Calculated properties

With hybrid DFT (HSE06), we obtain for BaSrSc2F10 (C2) a mass per unit volume of 3.283 g/cm^3, a mean nearest-neighbor separation of 2.077 Å, a lattice parameter along the a axis of 9.747 Å, a unit-cell parameter b of 7.053 Å, a unit-cell parameter c of 8.185 Å and a lattice angle β of the conventional cell of 114.8 deg.

With DFT (r2SCAN), we obtain for Cd5S4Se (I4/m) (-2% [001] uniaxial strain) a mean lateral strain ε_lat of 0.599 %.

With DFT (PBEsol), we obtain for Pb3H4Br2 (P-3m1) (remark: doubtful: the gap is so narrow that the bands may be crossed or inverted) a theoretical smallest valence-to-conduction band gap at the same k-point of 2.056 eV.

With PBEsol+DMFT, we obtain for Hf3TiSe7Te (P3m1) a max. long-lived d moment (PM state) of 0.077 Bohr magnetons, a largest instantaneous d-shell moment m_inst of 1.497 Bohr magnetons and a quasiparticle mass enhancement factor m*/mb of 1.125.